Computed values

Formula, Symmetry, Method, Result
C14H13NOS, P21, r2SCAN+rVV10, field gradient Vzz (O) -16.6 ×10²¹ V/m²; field gradient's asymmetry (O) 0.89; quadrupole coupling size (O) 10.3 MHz; highest NQR line (O) 2.76 MHz; field gradient Vzz (N) -7.96 ×10²¹ V/m²; field gradient's asymmetry (N) 0.02
ScI3, No. 148, r2SCAN+rVV10, field gradient Vzz (Sc) -0.25 ×10²¹ V/m²; field gradient's asymmetry (Sc) 0.00; quadrupole coupling size (Sc) 1.33 MHz; highest NQR line (Sc) 0.285 MHz; field gradient Vzz (I) -19.9 ×10²¹ V/m²; field gradient's asymmetry (I) 0.18
AgSCl, Cm, r2SCAN+rVV10, field gradient Vzz (Cl) -8.31 ×10²¹ V/m²; field gradient's asymmetry (Cl) 0.45; quadrupole coupling size (Cl) 16.4 MHz; highest NQR line (Cl) 8.48 MHz
Pt2AuIn2, P4/mbm, DFT (r2SCAN), field gradient Vzz (In) 12.0 ×10²¹ V/m²; field gradient's asymmetry (In) 0.60; quadrupole coupling size (In) 224 MHz; highest NQR line (In) 36.2 MHz